Formula & Case & Functional & Remark & Fermi level, counted upwards from the conduction band minimum, at which the ion takes two electrons and parts into a neutral O vacancy and a distant ion (charge +1) [eV] \\
\hline
fluorine-on-oxygen substitutional defect in amorphous indium-gallium-zinc oxide (In:Ga:Zn molar ratio of 1:1:4) & O site originally coordinated by Ga (1.82 Å) and two Zn (1.90 and 1.94 Å) & HISS & a learned potential made the glass; not checked against measurements; one site in one model & 0.30 \\
substitutional F on the O site in amorphous In-Zn-O (In:Zn = 2:1) & at an O site with original In–O bond lengths of 2.05, 2.10, 2.20 and 2.34 Å & DFT-r2SCAN & a learned potential made the glass; not checked against measurements; one site in one model & 0.97 \\
fluorine-on-oxygen substitutional defect in amorphous indium-gallium-zinc oxide (In:Ga:Zn molar ratio of 2:1:1) & O site with d(O–Ga) = 1.79 Å, d(O–Zn) = 1.93 Å, d(O–In) = 2.08 Å in the defect-free cell & HISS & a learned potential made the glass; not checked against measurements; one site in one model & 0.52 \\
Cl on O's site in amorphous In-Ga-Zn oxide (In:Ga:Zn = 5:1:6) & at an O site originally bonded to Zn at 1.91 Å, Zn at 1.93 Å, Zn at 1.94 Å, Zn at 1.98 Å & DD-PBE0 & a learned potential made the glass; not checked against measurements; one site in one model & 0.18 \\
F on O's site in amorphous In-Ga-Zn oxide (In:Ga:Zn = 4:1:1) & at an O site originally bonded to Ga at 1.82 Å, In at 2.11 Å, In at 2.17 Å & HISS & a learned potential made the glass; not checked against measurements; one site in one model & 0.34 \\
substitutional Cl on the O site in amorphous Ga-Zn-O (Ga:Zn = 1:2) & on O site, pre-defect bond distances 1.89 Å to Ga and 1.96/2.01/2.02 Å to Zn & DFT-r2SCAN & a learned potential made the glass; not checked against measurements; one site in one model & 0.55 \\
F on O's site in amorphous Ga-Zn oxide (Ga:Zn = 5:1) & at an O site originally bonded to Ga at 1.84 Å, Ga at 1.86 Å, Zn at 2.03 Å & HSE06 (relaxed in HSE06) & a learned potential made the glass; not checked against measurements; one site in one model; it settled at another place or with other bonds & -0.14 \\